First-principles data

WC run on ZrPtIn [P-62m] finished: lowest optical phonon at the zone centre (negative if imaginary) = 67.16 cm⁻¹
PBEsol run on orthorhombic ordered Mg0.25Zn0.75O [Cmcm] finished: lowest optical phonon at the zone centre (negative if imaginary) = 56.42 cm⁻¹, mean lattice thermal conductivity at 300 K = 17.99 W/(m K), mean lattice thermal conductivity at 300 K with a single isotope of each element = 18.91 W/(m K)
r2SCAN run on monoclinic Ag2Cu3Al2 [C2/m], uniaxially strained by -1% along [001] finished: lowest optical phonon at the zone centre (negative if imaginary) = 77.31 cm⁻¹
Stillinger-Weber (force field) run on rhombohedral ordered ZnS0.2Te0.8 [R3m], +1.12% [11-20]/[0001] shear strain finished: lowest optical phonon at the zone centre (negative if imaginary) = 36.71 cm⁻¹
PBEsol run on tetragonal ordered Sn0.5Ge0.5S2 [I-4], (100) in-plane biaxial strain of +3% finished: lowest optical phonon at the zone centre (negative if imaginary) = 66.93 cm⁻¹
GFN1-xTB (tight binding) run on tetragonal ordered Sn0.125Ge0.75Si0.125 [I-4], (001) in-plane biaxial strain of +2% finished: lowest optical phonon at the zone centre (negative if imaginary) = 60.30 cm⁻¹
PET-OMat-S+D3(BJ) (machine-learned potential) run on monoclinic MgVAsO2F8 [Cm], fixed MgNbVO2F8 cell finished: lowest optical phonon at the zone centre (negative if imaginary) = 60.10 cm⁻¹
HSE06 run on tetragonal Ba2SrIn [P4/mmm] finished: lowest optical phonon at the zone centre (negative if imaginary) = 48.06 cm⁻¹
MACE-MPA-0 (machine-learned potential) run on Ni2Al [I4/mmm], on the lattice of Pt2Al finished: lowest optical phonon at the zone centre (negative if imaginary) = 77.86 cm⁻¹
HSE06 run on tetragonal Sr2CaAl [P4mm] finished: lowest optical phonon at the zone centre (negative if imaginary) = 58.58 cm⁻¹
PBEsol run on tetragonal ordered Sn0.8Ge0.2Te [I4] finished: lowest optical phonon at the zone centre (negative if imaginary) = 30.53 cm⁻¹
MACE-MPA-0 (machine-learned potential) run on SrMgZnIn2 [I-4m2] finished: lowest optical phonon at the zone centre (negative if imaginary) = 46.83 cm⁻¹
rigid-ion Morse (force field) run on perovskite GdScO3 finished: lowest optical phonon at the zone centre (negative if imaginary) = 68.21 cm⁻¹
PBEsol run on ScCuS2 [P3m1] finished: lowest optical phonon at the zone centre (negative if imaginary) = 107.4 cm⁻¹
PET-OMAD-S (machine-learned potential) run on AgCuZnSiTe4 [I-4] finished: lowest optical phonon at the zone centre (negative if imaginary) = 44.29 cm⁻¹
r2SCAN run on tetragonal SnSi5 [I-4m2] finished: lowest optical phonon at the zone centre (negative if imaginary) = 93.12 cm⁻¹, mean lattice thermal conductivity at 300 K = 49.02 W/(m K), lattice thermal conductivity across the c axis at 300 K = 57.75 W/(m K), mean lattice thermal conductivity at 300 K with a single isotope of each element = 53.67 W/(m K)
r2SCAN run on tetragonal Mn2FePb [P4/mmm] (remark: doubtful) finished: lowest optical phonon at the zone centre (negative if imaginary) = 93.98 cm⁻¹
r2SCAN run on Sr2HfPtO6 [C2/m], +1.5% biaxial strain in the (001) plane finished: lowest optical phonon at the zone centre (negative if imaginary) = 45.06 cm⁻¹, mean electronic relative permittivity = 5.131, long-wavelength refractive index (mean over directions) = 2.265
HSE06 run on Ti3Ir2Pt [P4/mmm], +2.4% biaxial strain in the (001) plane finished: lowest optical phonon at the zone centre (negative if imaginary) = 52.78 cm⁻¹
PET-MAD-S 1.6 (machine-learned potential) run on FrNa4Br5 [Immm] finished: lowest optical phonon at the zone centre (negative if imaginary) = -53.55 cm⁻¹
r2SCAN run on Rb2AuCuS2 [C2/m] finished: lowest optical phonon at the zone centre (negative if imaginary) = 39.27 cm⁻¹
HSE06 run on monoclinic Zn6S5Te [Cm] finished: lowest optical phonon at the zone centre (negative if imaginary) = 49.74 cm⁻¹
HSE03 run on tetragonal CaZnPN [P4/nmm] finished: lowest optical phonon at the zone centre (negative if imaginary) = -167.3 cm⁻¹
EAM (force field) run on Au3CuAg2 [C2/m] finished: lowest optical phonon at the zone centre (negative if imaginary) = 70.89 cm⁻¹